Ca₃GdMg₄ (Im-3m) by GGA-PBE => bulk modulus 29 GPa